Simulation summary

gaseous Sc(iPr)Cl2, name: dichloro(isopropyl)scandium; binary-encounter-Bethe (BEB) theory on G0W0 levels//ωB97X-D3(BJ) (remark: not checked against measurements); maximum of the total ionization cross section σ_ion(E) for electron collisions: 19.6 Å²; electron energy at the peak of the ionisation cross section: 70 eV
gaseous SiO2, name: silicon dioxide; binary-encounter-Bethe (BEB) theory on G0W0 levels//ωB97X-D3(BJ) (remark: this method missed its lab check); maximum of the total ionization cross section σ_ion(E) for electron collisions: 5.74 Å²
gaseous PdCp, name: (cyclopentadienyl)palladium; binary-encounter-Bethe (BEB) theory on G0W0 levels//ωB97X-D3(BJ) (remark: not checked against measurements; a structure keeps a stray imaginary mode); maximum of the total ionization cross section σ_ion(E) for electron collisions: 20.3 Å²; electron energy at the peak of the ionisation cross section: 72 eV
gaseous Al(PH3), name: (phosphine)aluminium; binary-encounter-Bethe (BEB) theory on G0W0 levels//ωB97X-D3(BJ) (remark: this method missed its lab check); maximum of the total ionization cross section σ_ion(E) for electron collisions: 10.6 Å²
gaseous LiH, name: lithium hydride; binary-encounter-Bethe (BEB) theory on Hartree-Fock orbitals with an ωB97M-V threshold (remark: this method missed its lab check); maximum of the total ionization cross section σ_ion(E) for electron collisions: 3.46 Å²
gaseous Zn(vinyl)2, name: divinylzinc; binary-encounter-Bethe (BEB) theory on Hartree-Fock orbitals with an ωB97M-V threshold (remark: this method missed its lab check); maximum of the total ionization cross section σ_ion(E) for electron collisions: 12.6 Å²
gaseous Sc(NHMe)3, name: tris(methylamido)scandium; binary-encounter-Bethe (BEB) theory on Hartree-Fock orbitals with an ωB97M-V threshold (remark: not checked against measurements); maximum of the total ionization cross section σ_ion(E) for electron collisions: 19.6 Å²; electron energy at the peak of the ionisation cross section: 76 eV
gaseous Sn(OH), name: hydroxotin; binary-encounter-Bethe (BEB) theory on Hartree-Fock orbitals with an ωB97M-V threshold (remark: this method missed its lab check); maximum of the total ionization cross section σ_ion(E) for electron collisions: 6.27 Å²
gaseous HfCp2(NH2)2, name: diamidobis(cyclopentadienyl)hafnium; binary-encounter-Bethe (BEB) theory on G0W0 levels//ωB97X-D3(BJ) (remark: not checked against measurements); maximum of the total ionization cross section σ_ion(E) for electron collisions: 35.7 Å²; electron energy at the peak of the ionisation cross section: 70 eV
gaseous BCl2(dmae), name: dichloro(2-dimethylaminoethoxy)borane; binary-encounter-Bethe (BEB) theory on Hartree-Fock orbitals with an ωB97M-V threshold (remark: this method missed its lab check); maximum of the total ionization cross section σ_ion(E) for electron collisions: 20.9 Å²
gaseous ZnMe(tBu), name: (tert-butyl)(methyl)zinc; binary-encounter-Bethe (BEB) theory on G0W0 levels//ωB97X-D3(BJ) (remark: this method missed its lab check); maximum of the total ionization cross section σ_ion(E) for electron collisions: 18.3 Å²
gaseous SiMe(NH2), name: amido(methyl)silicon; binary-encounter-Bethe (BEB) theory on G0W0 levels//ωB97X-D3(BJ) (remark: this method missed its lab check); maximum of the total ionization cross section σ_ion(E) for electron collisions: 9.90 Å²